DFT results

When a free-standing ZrO$_2$ slab (parent phase: polar orthorhombic Pca21, orientation: (111), cation layers: 3) (polar axis [001], clean surfaces, cell relaxed in plane, unrelaxed areas, surfaces named by the polarization before relaxation) is calculated with PBEsol on r2SCAN+rVV10 geometries (remark: not checked against measurements), the parent bulk phase energy with the monoclinic (P21/c) bulk set to zero is 52.3 meV per cation.
We ran RPBE-D3//r2SCAN+rVV10 on AlMe3 adsorbed on amorphous SiO2 with 4.1 OH per nm² (coverage 0.69 per nm², reacted: split into AlC2H6 (on O) and CH3 (on Si), 1 Al-C bond opened) (remark: the same calculation in r2SCAN+rVV10 missed its lab check; one small patch, and a learned potential made the glass; counts from the monomer, though the vapour can be largely dimers; the surface is metastable, as it has a lower form; other products may be lower) and found that its energy of reactive adsorption from the gas phase, negative for exothermic adsorption is -2.10 eV.
We ran r2SCAN+rVV10 on the etch step *MoF + *F → MoF2(g) (the Mo is an adatom, and takes F from the terrace) on Mo(110) at a terrace loading of 0.9 F/nm² (1.12 nm² surface cell) (remark: the open-shell product is less sure) and found that its ΔZPE for the step to the separated products is -0.04 eV.
We ran r2SCAN ΔSCF on r2SCAN+rVV10 geometries on a surface Ir atom (bonded to 9 Ir, and to Cl of the adsorbate; level with the adsorbate-free surface's top heavy atom; one of 3 alike) beside reacted HCl (split into Cl (on Ir) and H (on Ir)) on adsorbate-free Ir (111) facet (adsorbed at an areal density of 0.98/nm²) (remark: other products may be lower) and found that its E$_B$(Ir 4f7/2) (E$_F$ = 0, calibrated to one experimental line) is 60.45 eV, its Ir 4f7/2 binding energy shift relative to the substrate peak is -0.36 eV, its initial-state component of the Ir 4f7/2 binding energy shift with respect to the substrate line is -0.36 eV and its core-hole screening contribution to the Ir 4f7/2 BE shift relative to the substrate signal is 0.00 eV.
When the F$_{\mathrm{O}}$-Al$_{\mathrm{Hf}}$ complex in polar orthorhombic hafnium(IV) oxide in Pca2$_1$ (most stable geometry for each charge state) is calculated with HSE06 hybrid DFT (remark: not checked against measurements), the lowest eigenvalue of the elastic dipole tensor in charge state 0 (positive for lattice expansion) is -7.4 eV, the intermediate eigenvalue of the elastic dipole tensor in charge state 0 (positive for lattice expansion) is -3.2 eV and the P$_1$ in the 0 charge state (elastic dipole principal values ordered P$_1$ ≥ P$_2$ ≥ P$_3$, positive for dilatation of the crystal) is 3.3 eV.
We ran RPBE//rev-vdW-DF2 on the reaction Al(CH3)2(Cp)* → Al(CH3)(Cp)* + CH3* on Al-terminated Al3Ti(110) (remark: no saddle was found on the path; a reactant or product has no intact minimum) and found that its apparent activation energy along the proposed path, relative to the reactant in the gas phase is 0.12 eV.
When an antiparallel bilayer of HfSe2 in AbC AcB stacking (sites lettered from the bottom, anions in capitals, doped by two symmetric gates, carriers at 300 K, atoms held fixed, steps are vacuum above minus below, each extrapolated to the plane midway between the outermost atoms) is calculated with DFT-LDA (remark: the same calculation in r2SCAN+rVV10 missed its lab check), the electrostatic potential step at n$_e$ = 3×10¹³ cm⁻² is 34.4 mV.
We ran r2SCAN meta-GGA on the V$_{\mathrm{C}}$-V$_{\mathrm{C}}$ complex in 4H-carborundum (most stable geometry for each charge state) (remark: not checked against measurements) and found that its lowest eigenvalue of the elastic dipole tensor in charge state 0 (positive for lattice expansion) is -23.3 eV, its intermediate eigenvalue of the elastic dipole tensor in charge state 0 (positive for lattice expansion) is 4.5 eV and its P$_1$ in the 0 charge state (elastic dipole principal values ordered P$_1$ ≥ P$_2$ ≥ P$_3$, positive for dilatation of the crystal) is 11.5 eV.
We ran dielectric-dependent range-separated hybrid r2SCAN on the Ge monovacancy in free-standing puckered GeSe monolayer (remark: a charge is only barely stable) and found that its most stable charge state for E$_F$ at midgap is 0.00 e, its maximum stable defect charge q$_{max}$ is 2 e and its most negative thermodynamically stable charge is -2 e.
We ran optB88-vdW//rev-vdW-DF2 on CH$_2$CH* on the Mo/N-terminated β-Mo$_2$N(001) surface (remark: the same calculation in rev-vdW-DF2 missed its lab check) and found that its formation energy (reference species: CH$_4$(g), H$_2$(g)) is 1.37 eV.
We ran ωB97M(2)//PBE0-D3(BJ) on the gas-phase reaction Ir(EtCp)(chd) → Ir(EtCp) + chd (chd: 1,3-cyclohexadiene) (remark: not checked against measurements) and found that its bond dissociation enthalpy at 298 K is 497.0 kJ/mol.
We ran r2SCAN meta-GGA on Y-substituted wurtzite GaN (33.3% cation-site substitution) ((0001) film, ε$_{xx}$ = ε$_{yy}$ = +3%, single SQS cell (Ga$_{32}$Y$_{16}$N$_{48}$), single ferroelectric domain) (remark: not checked against measurements) and found that its e33 piezoelectric coefficient is 2.18 C m⁻², its e31 piezoelectric coefficient is -0.42 C m⁻², its e15 piezoelectric coefficient is -0.14 C m⁻² and its effective piezoelectric stress coefficient e$_{31}$,f of a clamped film is -1.53 C m⁻².